First-principles data

formula, symmetry, method, result
Sc6Ge2BiSe3, C2/m, r2SCAN, V_zz at the Ge nucleus -0.83 ×10²¹ V/m²; η of the EFG at Ge 0.32; modulus of the germanium nuclear quadrupole coupling e²Qq/h 3.93 MHz; highest-frequency Ge NQR line 0.650 MHz; V_zz at the Bi nucleus 3.08 ×10²¹ V/m²; η of the EFG at Bi 0.79
NiCr₂Ti₃(PO₄)₆, P1, r²SCAN+U, V_zz at the Ni nucleus -2.42 ×10²¹ V/m²; η of the EFG at Ni 0.91; modulus of the nickel nuclear quadrupole coupling e²Qq/h 9.47 MHz; highest-frequency Ni NQR line 5.34 MHz
ZrTaNb4, C2/m, r2SCAN, V_zz at the Zr nucleus 4.11 ×10²¹ V/m²; η of the EFG at Zr 0.34; modulus of the zirconium nuclear quadrupole coupling e²Qq/h 17.5 MHz; highest-frequency Zr NQR line 5.13 MHz; V_zz at the Ta nucleus 6.34 ×10²¹ V/m²; η of the EFG at Ta 0.61
K₃LiMg₂Cl₈, P-3m1, r²SCAN+rVV10, V_zz at the Li nucleus -0.019 ×10²¹ V/m²; η of the EFG at Li 0.00; modulus of the lithium nuclear quadrupole coupling e²Qq/h 0.019 MHz; highest-frequency Li NQR line 0.009 MHz; V_zz at the Mg nucleus -1.27 ×10²¹ V/m²; η of the EFG at Mg 0.00
BaAg₄Sb₂, P4₂/mnm, r2SCAN, V_zz at the Ba nucleus -4.58 ×10²¹ V/m²; η of the EFG at Ba 0.38; modulus of the barium nuclear quadrupole coupling e²Qq/h 26.1 MHz; highest-frequency Ba NQR line 13.4 MHz; V_zz at the Ag nucleus 4.13 ×10²¹ V/m²; η of the EFG at Ag 0.14
Rb2CuPdF6, I4/mmm, r²SCAN+U, V_zz at the Rb nucleus 1.11 ×10²¹ V/m²; η of the EFG at Rb 0.00; modulus of the rubidium nuclear quadrupole coupling e²Qq/h 3.58 MHz; highest-frequency Rb NQR line 1.79 MHz; V_zz at the Cu nucleus -22.9 ×10²¹ V/m²; η of the EFG at Cu 0.00
potassium hexachloroplatinate(IV), I4/m, r²SCAN+rVV10, V_zz at the K nucleus -0.118 ×10²¹ V/m²; η of the EFG at K 0.00; modulus of the potassium nuclear quadrupole coupling e²Qq/h 0.172 MHz; highest-frequency K NQR line 0.086 MHz
MgMn₄O₈, Pc, r²SCAN+U, V_zz at the Mg nucleus -0.92 ×10²¹ V/m²; η of the EFG at Mg 0.11; modulus of the magnesium nuclear quadrupole coupling e²Qq/h 4.44 MHz; highest-frequency Mg NQR line 1.33 MHz
Cs3NaOs2O9, P63/mmc, r2SCAN, V_zz at the Na nucleus 0.37 ×10²¹ V/m²; η of the EFG at Na 0.02; modulus of the sodium nuclear quadrupole coupling e²Qq/h 0.935 MHz; highest-frequency Na NQR line 0.468 MHz
γ-Co₂Zn₁₁, -, r2SCAN, V_zz at the Co nucleus -4.22 ×10²¹ V/m²; η of the EFG at Co 0.00; modulus of the cobalt nuclear quadrupole coupling e²Qq/h 42.8 MHz; highest-frequency Co NQR line 9.18 MHz
C₇H₁₁N₃O₂S, P-1, r²SCAN+rVV10, V_zz at the S nucleus -23.5 ×10²¹ V/m²; η of the EFG at S 0.79; modulus of the sulfur nuclear quadrupole coupling e²Qq/h 39.5 MHz; highest-frequency S NQR line 21.7 MHz
TiNiPdCu, I-4m2, r2SCAN, V_zz at the Ti nucleus -0.87 ×10²¹ V/m²; η of the EFG at Ti 0.00; modulus of the titanium nuclear quadrupole coupling e²Qq/h 5.22 MHz; highest-frequency Ti NQR line 1.12 MHz; V_zz at the Ni nucleus 1.42 ×10²¹ V/m²; η of the EFG at Ni 0.00
HfFeZn11, C2/m, r2SCAN, V_zz at the Hf nucleus -13.4 ×10²¹ V/m²; η of the EFG at Hf 0.11; modulus of the hafnium nuclear quadrupole coupling e²Qq/h 1090 MHz; highest-frequency Hf NQR line 233 MHz; V_zz at the Fe nucleus 1.06 ×10²¹ V/m²; η of the EFG at Fe 0.38
LiAgPdCl₆, P4₂nm, r2SCAN, V_zz at the Li nucleus -0.029 ×10²¹ V/m²; η of the EFG at Li 0.89; modulus of the lithium nuclear quadrupole coupling e²Qq/h 0.028 MHz; highest-frequency Li NQR line 0.016 MHz; V_zz at the Ag nucleus -2.94 ×10²¹ V/m²; η of the EFG at Ag 0.11
Ni3PdZn4, R-3m, r2SCAN, V_zz at the Pd nucleus -0.53 ×10²¹ V/m²; η of the EFG at Pd 0.00; modulus of the palladium nuclear quadrupole coupling e²Qq/h 8.49 MHz; highest-frequency Pd NQR line 2.55 MHz
Cs₂KTaTe₄, I-42m, r²SCAN+rVV10, V_zz at the Cs nucleus -9.98 ×10²¹ V/m²; η of the EFG at Cs 0.49; modulus of the cesium nuclear quadrupole coupling e²Qq/h 0.828 MHz; highest-frequency Cs NQR line 0.173 MHz; V_zz at the K nucleus -2.34 ×10²¹ V/m²; η of the EFG at K 0.00
Ti₄FeCo₃, P4/mmm, r2SCAN, V_zz at the Ti nucleus 0.35 ×10²¹ V/m²; η of the EFG at Ti 0.86; modulus of the titanium nuclear quadrupole coupling e²Qq/h 2.07 MHz; highest-frequency Ti NQR line 0.408 MHz; V_zz at the Fe nucleus -0.21 ×10²¹ V/m²; η of the EFG at Fe 0.00
MnZrS3, P21/m, r2SCAN, V_zz at the Mn nucleus -1.66 ×10²¹ V/m²; η of the EFG at Mn 0.44; modulus of the manganese nuclear quadrupole coupling e²Qq/h 13.3 MHz; highest-frequency Mn NQR line 3.84 MHz; V_zz at the Zr nucleus 5.15 ×10²¹ V/m²; η of the EFG at Zr 0.54
CoFeRhS₄, P4₁22, r2SCAN, V_zz at the Co nucleus -3.22 ×10²¹ V/m²; η of the EFG at Co 0.93; modulus of the cobalt nuclear quadrupole coupling e²Qq/h 32.7 MHz; highest-frequency Co NQR line 6.36 MHz; V_zz at the Fe nucleus 2.05 ×10²¹ V/m²; η of the EFG at Fe 0.48
Ca2Ga3Al5, Ibam, r2SCAN, V_zz at the Ca nucleus 0.76 ×10²¹ V/m²; η of the EFG at Ca 0.03; modulus of the calcium nuclear quadrupole coupling e²Qq/h 0.746 MHz; highest-frequency Ca NQR line 0.160 MHz
AgScO₂, P6₃/mmc, r2SCAN, V_zz at the O nucleus 5.55 ×10²¹ V/m²; η of the EFG at O 0.00; modulus of the oxygen nuclear quadrupole coupling e²Qq/h 3.43 MHz; highest-frequency O NQR line 1.03 MHz
Ba₂PdGa, R3m, r²SCAN+rVV10, V_zz at the Pd nucleus 9.85 ×10²¹ V/m²; η of the EFG at Pd 0.00; modulus of the palladium nuclear quadrupole coupling e²Qq/h 157 MHz; highest-frequency Pd NQR line 47.2 MHz; V_zz at the Ga nucleus 5.05 ×10²¹ V/m²; η of the EFG at Ga 0.00
K₃RuO₃, Cmcm, r2SCAN, V_zz at the Ru nucleus -20.1 ×10²¹ V/m²; η of the EFG at Ru 0.41; modulus of the ruthenium nuclear quadrupole coupling e²Qq/h 223 MHz; highest-frequency Ru NQR line 65.0 MHz
MnNiRh₂, P4/mmm, r2SCAN, V_zz at the Mn nucleus 1.19 ×10²¹ V/m²; η of the EFG at Mn 0.77; modulus of the manganese nuclear quadrupole coupling e²Qq/h 9.51 MHz; highest-frequency Mn NQR line 2.61 MHz; V_zz at the Ni nucleus -0.61 ×10²¹ V/m²; η of the EFG at Ni 0.14